Computed values

trigonal ScSnIO6 [P312] was studied in r2SCAN meta-GGA, where its E_onset (α = 10 μm⁻¹) equals 2.279 eV and its reflectance at 589 nm equals 24.42 %.